First-principles data

| Formula | Case | Method | Remark | Result |
|---|---|---|---|---|
| gas-phase reaction SbH2Br → SbH2 + Br | - | a collision-limit estimate on ωB97M(2)//PBE0-D3(BJ) | not checked against measurements | log10 of an upper bound on the high-pressure rate constant in s⁻¹ (200 °C) -13.3; log10 of an upper bound on the high-pressure rate constant in s⁻¹ (300 °C) -8.2; log10 of an upper bound on the high-pressure rate constant in s⁻¹ (400 °C) -4.7 |
| H atom loss from gas-phase TiH2Cl2⁻ to give TiHCl2⁻ | - | ωB97M-V//ωB97X-D3(BJ) | not checked against measurements; unsure, as CCSD(T) disagrees | dissociation energy at 0 K 2.66 eV |
| SiCl2 adsorbed on Si/Ti-terminated C54-TiSi2(131) (axes a < b < c) | - | rev-vdW-DF2 | some starts fell apart, so it may be short-lived | zero-point energy change on adsorption 0.04 eV; net Bader charge on the adsorbate -0.78 e; work function change on adsorption (one adsorbate per 1.11 nm²) 0.32 eV; highest harmonic wavenumber of the adsorbate 378 cm-1 |
| a 2-atom Ru cluster on bare β-Mo2N(001) | lowest heaped or upright form | PBEsol | - | shortest Ru-Ru distance within the cluster 2.16 Å; shortest distance to a surface Mo atom 2.55 Å; net Bader charge on the cluster -0.50 e; net Hirshfeld spin moment on the cluster 2.3 μB; adhesion energy against the free cluster frozen in this shape (positive if bound) 5.33 eV |